r2SCAN ΔSCF predicts that rhodium at the aluminum position in α-Al₂O₃ (charge 0, atom: Al with 6 O at 1.85 to 2.01 Å, 2.6 Å from the defect) (remark: such values missed their lab check, which had only other elements) has a core-level Al 2p binding-energy shift (relative to the perfect crystal) of 0.18 eV, an initial-state part of the Al 2p shift (relative to the perfect crystal) of 0.23 eV and a final-state (screening) part of the Al 2p shift (relative to the perfect crystal) of -0.05 eV.
r2SCAN+rVV10//rev-vdW-DF2 predicts that the sublimation Al2(tBu)4(CH5N2)2(s) → Al2(tBu)4(CH5N2)2(g) (CH5N2 has SMILES C[N-]N) (molecular crystal, space group P21/c, 2 formula units per primitive cell, an ordered model of a disordered crystal) (remark: the same calculation in rev-vdW-DF2 missed its lab check on differences between like compounds) has a static sublimation energy (no vibrations) of 137.1 kJ/mol and a sublimation enthalpy at 298 K (estimated as the static energy minus 2RT) of 132.1 kJ/mol.
ωB97M-V//ωB97X-D3(BJ) gives gaseous Os (name: osmium atom) (remark: not checked against measurements) an adiabatic electron affinity of 0.75 eV.
r2SCAN ΔSCF predicts that boron in an interstitial position in zinc-blende SiGe (an ordered alloy, charge +1, atom: B with 1 Si at 2.02 Å and 4 Ge at 2.15 to 2.34 Å, part of the defect) (remark: such values missed their lab check, which had only other elements; one k-point can split like atoms by about 0.3 eV) has a core-level B 1s binding-energy shift (relative to B on Ge's site at charge -1) of 1.68 eV, an initial-state part of the B 1s shift (relative to B on Ge's site at charge -1) of 2.00 eV and a final-state (screening) part of the B 1s shift (relative to B on Ge's site at charge -1) of -0.32 eV.
PBEsol predicts that Ce-doped polar orthorhombic HfO₂ (Pca2₁) with Ce on 18.8% of cation sites (stress-free, one quasi-random Hf26Ce6O64 cell) (remark: not checked against measurements) has a calculated band gap (counting any defect levels) of 1.96 eV.
HSE06 gives As on Zn's site in wurtzite ZnO [P63mc] (charge +2, spin 1/2, about C3v symmetry, nucleus: O with 4 Zn at 1.96 to 2.03 Å, 3.1 Å from the atom with the most spin) (remark: this charge is never the stable one) a net p spin on the atom (in its PAW sphere) of 0.009 electrons.
ωB97M-V//r2SCAN+rVV10 gives an inhibitor layer of pivalic acid (bound by tBuCOOH + OH* → C5H9O2* + H2O) on methyl-terminated amorphous SiO₂ with residual OH (2.8 Si-CH₃ and 1.4 OH per nm²), a model of SiOCH (1.45 nm² cell) (remark: r2SCAN+rVV10 missed its lab check on layers' densities and losses; another form might fill its gaps; one patch of a glass that a learned potential made; the slab may have a lower form; this layer may not form) a reaction energy per added molecule (from 0 to 0.7 per nm²) of -0.21 eV and a reaction energy per added molecule (from 0.7 to 1.4 per nm²) of 0.47 eV.
r2SCAN predicts that a Ga atom (neighbours O at 1.81, 1.82 and 1.87 Å; H at 1.65 Å; nearest metal Ga at 2.81 Å; 1.65 Å from the defect) at an O vacancy holding one H (charge +1; as H on metal; the missing O was bonded to 3 Ga; nearest metals Ga at 1.7 Å, Ga at 2.0 Å, Ga at 2.2 Å, Ga at 3.5 Å and Ga at 3.5 Å) in amorphous In-Ga-Zn oxide (In:Ga:Zn = 1:3:2) (remark: such values missed their lab check; a learned potential made the glass) has a quadrupole coupling C_Q of ⁷¹Ga of 20.2 MHz and a field-gradient asymmetry η of 0.42.
r2SCAN + transition-state theory with a kT/h prefactor gives an O vacancy near the interface of amorphous Al2O3 on amorphous InGa3Zn2O8 (1.3 Å into the amorphous Al2O3 from interface 2, total charge 0, reaction: the O vacancy + H2 → 2 H on its cations) (remark: one path at one site in one model; not checked against measurements) a log10 of the zero-point-corrected reverse rate per second (at 125 °C) of -6.4 and a log10 of the zero-point-corrected reverse rate per second (at 400 °C) of 1.7.
As measured, ZnSe (F-43m) has a defect level above the valence band of 1.85 eV (for Ni, single acceptor (0/-)). DD-r2SCAN gives nickel at the zinc position in ZnSe (net spin 2 μB at charge 0 and 1 μB at charge -1) a transition level above valence band (0/-1) of 2.17 eV and a transition level below conduction band (0/-1) of 0.64 eV.
r2SCAN-D4//ωB97X-D3(BJ) gives the gas-phase dissociative ionization e⁻ + BMe2I → BMeI⁺ + CH3 + 2 e⁻ (remark: not checked against measurements) a thermochemical threshold energy at 0 K of 10.71 eV.
RPBE ΔSCF on r2SCAN+rVV10 geometries gives a surface W atom (bonded to 10 W, and to C and Mo of the adsorbate; level with the adsorbate-free surface's top heavy atom; one of 2 alike) beside the adsorbed product of the step Mo(CO)6 → Mo(CO)5* + CO* on uncovered (110) face of tungsten (coverage 0.88 per nm²) (remark: its lab check passed, but had no case like this; the product may have lower forms) a core-level W 4f7/2 binding energy (from the Fermi level, calibrated to one measured line) of 31.33 eV and a core-level W 4f7/2 binding-energy shift (relative to the substrate's own line) of -0.06 eV.
r2SCAN predicts that Mg at the Cu/β-Si₃N₄ coincidence phase boundary, (111) plane of Cu against (0001) plane of β-Si₃N₄ (most stable site, one solute atom per 0.50 nm², matched at 9:1 surface cells, rotated by 0°, Si3N4 strained by -0.3% and -0.3%) (remark: an idealized interface, with no sites tried inside the Si3N4) has a shortest Mg-N distance from the solute of 2.03 Å, a shortest Mg-Cu distance from the solute of 2.53 Å, a shortest Mg-Si distance from the solute of 2.80 Å, a Bader charge of the Mg solute of 1.63 e and a Voronoi volume of the Mg solute of 13.7 Å³.
rev-vdW-DF2 gives SiN* dissociation to N* and Si* on the Al-terminated θ-CuAl₂(001) surface (remark: the saddle has no imaginary mode on a rigid slab) a N-Si distance in the transition state (breaking bond) of 2.18 Å, a net Bader charge on the adsorbate in the transition state of -2.67 e and a zero-point correction to the forward barrier of -0.04 eV.
rev-vdW-DF2 predicts that Pt in place of one Co atom 4.0 Å below the ferromagnetic Co(0001) surface has a height of Pt above the clean surface's top atoms of -3.92 Å, a displacement of Pt from the lattice site of 0.05 Å, a distance from Pt to the nearest Co of 2.52 Å, a Bader charge of Pt of -0.69 e, a change in the slab's magnetic moment of -0.9 μB and a largest displacement of a host atom of 0.10 Å.
r2SCAN-D4//ωB97X-D3(BJ) predicts that the gas-phase protolysis Mo(CH2CHCH2)Cp(CO)2 + HCOOH → Mo(HCOO)Cp(CO)2 + CH3CHCH2 (remark: the same calculation in ωB97M-V missed its lab check on transition metals' reaction enthalpies) has a reaction enthalpy at 298 K of -10.3 kJ/mol.